Calculated properties

According to r²SCAN+rVV10, a monoclinic TlSb$_{15}$Br$_{48}$(100) slab (Cm, #8) has a surface formation energy of 0.1 J m⁻². According to r²SCAN+rVV10, monoclinic P$_4$S$_6$ (P2$_1$/m, #11) has a V/N of 24 Å³ per atom. At the r²SCAN+rVV10 level, the (310) surface of Cs3PdBr5 (P4/mbm) shows a surface formation energy of 0.2 J m⁻². At the HSE level, CdGa4Sb4Se (Cm) shows a calculated minimum direct energy gap of 0.74 eV, a calculated band gap with SOC of 0.57 eV, a ρ of 5.49 g/cm^3 and an energy relative to competing phases of 28 meV atom⁻¹.